First-principles data

r²SCAN predicts that MgSrSi (space group P4/nmm) has an E_form of -0.48 eV atom⁻¹.